Simulation summary

Q: What does LDA give for Nb₂W₅ (R-3m)?
A: The density of states within about 0.2 eV of the Fermi level is 0.422 states/eV per atom.

Q: What does GGA-PBEsol give for LaRhNiSnSb (P4/nmm)?
A: The volume is 20 Å³ per atom.

Q: What does r²SCAN give for Gd2S2Te (P-3m1)?
A: The largest spin moment on one atom is 6.770 μB.

Task: estimate the GGA-PBEsol result for CdCu7O8 (P3m1) (-1% biaxial strain in the (0001) plane).
Answer: density of states within about 0.4 eV of the Fermi level 1.006 states/eV per atom, energy relative to the unstrained cell 1.020 meV/atom and mean in-plane stress, positive in tension -1.394 GPa

Q: What does HSE03 give for TiVO₄ (Pmc2₁) (+1.5% (001) biaxial strain)?
A: The largest spin moment on one atom is 1.047 μB.

Task: estimate the SevenNet-l3i5 (machine-learned potential) result for K₃MgZn₂P₃O₁₂ (C2).
Answer: lowest optical phonon at the zone centre (negative if imaginary) 33.60 cm⁻¹

Task: estimate the LDA result for Tl₂PdHg₂Cl₈ (C2/m) (remark: doubtful: it includes the strain energy of another functional's geometry).
Answer: energy of formation -0.9 eV per atom

Task: estimate the r²SCAN result for HfCr₂TiN₂ (Pm).
Answer: density of states within about 0.2 eV of the Fermi level 0.323 states/eV per atom, spin polarisation near the Fermi level -28.58 % and largest spin moment on one atom 1.602 μB